{"compound": "cubic InP", "space_group": "F-43m", "system": "Sn–O defect pair (Sn_In–O_P), charge 0, C3v symmetry, local vibrational mode: the 2nd highest of 2, in a phonon gap", "method": "DFT-r2SCAN", "fractional contribution of the defect's oxygen atom to the kinetic energy of the mode": 0.85, "KE(In)/KE(mode) for In at 2.17 Å from defect O (higher ratio of 2 such atoms)": 0.03, "normalized kinetic energy distribution (KED) weight in the mode for a neighboring In atom 2.18 Å away from the defect's O": 0.03, "fraction of the mode's kinetic energy on an In atom 2.17 Å from the defect's O (smaller fraction of 2 such atoms)": 0.03, "tilt of the defect O atom's oscillation direction away from ⟨111⟩ [deg]": 0}
{"compound": "wurtzite ZnO", "space_group": "P6_3mc", "system": "Al-on-Zn substitution, charge +1, C3v symmetry, local vibrational mode: the 3rd highest of 5, mostly of atoms other than the defect's Al", "method": "DFT-r2SCAN", "fraction of the mode's kinetic energy on an O atom 1.79 Å from the defect's Al (largest fraction among 4 such atoms)": 0.26, "fraction of the mode's kinetic energy on an O atom 1.79 Å from the defect's Al (2nd largest fraction among 4 such atoms)": 0.24, "fractional contribution to the mode's kinetic energy from the 3rd largest contributor of 4 oxygen atoms 1.79 Å from the defect's aluminum": 0.23, "fraction of the mode's kinetic energy on one O atom 1.79 Å from the defect Al (4th largest among 4 such O atoms)": 0.23}
{"compound": "hexagonal GaN", "system": "Si–Ca defect pair (Si_Ga–Ca_Ga), charge 0, C1 symmetry, local vibrational mode: the highest of 9, mainly a stretch of N-Si", "method": "DFT-r2SCAN", "normalized kinetic energy distribution (KED) weight in the mode for a neighboring N atom 1.72 Å away from the defect's Si": 0.72, "fractional contribution of the defect's silicon atom to the kinetic energy of the mode": 0.23, "vibration angle of the defect's Si atom with respect to the c-axis [deg]": 68}
{"compound": "hexagonal La2O3", "system": "H–Si defect pair (H_i–Si_La), charge +2, C1 but nearly Cs symmetry, local vibrational mode: the 2nd highest of 7", "method": "DFT-r2SCAN", "remark": "may depend on the cell's size and k-points", "fractional contribution of the defect's silicon atom to the kinetic energy of the mode": 0.46, "fraction of the mode's kinetic energy on an O atom 1.65 Å from the defect's Si (largest fraction among 3 such atoms)": 0.29, "fraction of the mode's kinetic energy on an O atom 1.65 Å from the defect's Si (2nd largest fraction among 3 such atoms)": 0.15, "fractional contribution of the defect's hydrogen atom to the kinetic energy of the mode": 0.05, "fractional contribution to the mode's kinetic energy from the 3rd largest contributor of 3 oxygen atoms 1.65 Å from the defect's silicon": 0.04, "vibration angle of the defect's Si atom with respect to the c-axis [deg]": 85}
{"compound": "ZrHfO4", "space_group": "Pc", "system": "W–Si defect pair (W_Hf–Si_Hf), polar orthorhombic phase, Hf and Zr in alternate (001) planes, charge +2, C1 symmetry, local vibrational mode: the highest of 3 found about its light atoms", "method": "DFT-r2SCAN", "normalized kinetic energy distribution (KED) weight in the mode for a neighboring O atom 1.67 Å away from the defect's Si": 0.48, "fractional contribution of the defect's silicon atom to the kinetic energy of the mode": 0.24, "normalized kinetic energy distribution (KED) weight in the mode for a neighboring O atom 1.69 Å away from the defect's Si": 0.13, "normalized kinetic energy distribution (KED) weight in the mode for a neighboring O atom 1.65 Å away from the defect's Si": 0.08}
{"compound": "diamond-cubic Ge", "system": "S–Bi defect pair (S_Ge–Bi_Ge), at the measured lattice, charge -1, Cs symmetry, local vibrational mode: the 2nd highest of 2", "method": "DFT-r2SCAN", "remark": "less sure, as it changed much with one k-point", "fraction of the mode's kinetic energy on a Ge atom 2.27 Å from the defect's S atom (larger fraction of 2 such atoms)": 0.21, "fraction of the mode's kinetic energy on a Ge atom 2.27 Å from the defect's S atom (smaller fraction of 2 such atoms)": 0.21, "fractional contribution of the defect's sulfur atom to the kinetic energy of the mode": 0.12, "fraction of the mode's kinetic energy on a nearby Ge atom (larger contribution of 2 such atoms)": 0.08, "mode kinetic energy fraction on the smaller contributor of 2 nearby Ge atoms": 0.08}
{"compound": "β-SiC", "system": "H–O defect pair (H_i–O_C), 3C polytype, charge +1, C2v symmetry, local vibrational mode: the 2nd highest of 3", "method": "DFT-r2SCAN", "fractional contribution of the defect's hydrogen atom to the kinetic energy of the mode": 0.91, "fractional contribution of the defect's oxygen atom to the kinetic energy of the mode": 0.07, "tilt of the defect H atom's oscillation direction away from ⟨100⟩ [deg]": 1}
{"compound": "zinc-blende GaAs", "space_group": "F-43m", "system": "C–As defect pair (C_As–As_Ga), charge 0, C3v symmetry, local vibrational mode: the 2nd highest of 2", "method": "DFT-r2SCAN", "fractional contribution of the defect's carbon atom to the kinetic energy of the mode": 0.94, "tilt of the defect C atom's oscillation direction away from ⟨111⟩ [deg]": 0}